According to r2SCAN, orthorhombic Pu2 Si3 Zn1 (Fmmm) has a formation enthalpy of -0.58 eV/atom.
According to r2SCAN, Na2LiAgSe2 (Ibam) has a formation enthalpy of -1.05 eV/atom.
At the HSE06 level, Li3Cu2Br6 (R-3m) shows a size of the largest magnetic moment inside any copper atomic sphere of 0.27 Bohr magnetons and a size of the largest magnetic moment inside any bromine atomic sphere of 0.14 Bohr magnetons.
At the r2SCAN+rVV10 level, monoclinic C14H15NOS (Pc) shows an average Bader charge of C of 0.02 e, an average Bader charge of H of 0.14 e, an average Bader charge of O of -1.24 e, an average Bader charge of N of -1.22 e and an average Bader charge of S of 0.00 e.
According to r2SCAN, tetragonal Ni1 Ru2 Zr3 (P4/mmm) has a ρ × λ (worst axis) of 30.3 ×10⁻¹⁶ Ω m².
According to r2SCAN+U, triclinic Cu1 Ni2 O6 Te1 (P1) has a theoretical minimum vertical gap between the valence and conduction bands of 1.47 eV and a theoretical Eg (with SOC) of 1.45 eV.
At the r2SCAN level, monoclinic Ga2 Hf3 Zn4 (C2/m) shows an average Bader charge of Hf of 1.33 e, an average Bader charge of Zn of -0.58 e and an average Bader charge of Ga of -0.84 e.
According to r2SCAN, trigonal Nb3 Sn1 V8 (P3m1) has a Nb 4d projected DOS at the Fermi level (states/eV per Nb atom) of 0.56, a V 3d projected DOS at the Fermi level (states/eV per V atom) of 0.88, a Sn 5s projected DOS at the Fermi level (states/eV per Sn atom) of 0.013 and a Sn 5p projected DOS at the Fermi level (states/eV per Sn atom) of 0.14.